Simulation summary

At the DFT-PBEsol level, ordered Sc0.625In0.375N (Pmmm, orthorhombic) shows a calculated energy band gap of 0.73 eV. At the HSE03+SOC level, NbRuIrCo (Pmmm, orthorhombic) ((001) in-plane biaxial strain of -0.8%) shows a calculated energy band gap of 0.00 eV.